Calculated properties

formula & space group & theory & me* [m_e] \\
\hline
C6H3B3F9K3 & P-1 & r2SCAN+rVV10 & 19.00 \\
Tl2FeCl3F & Immm, #71 & r2SCAN+U+rVV10 & 0.41 \\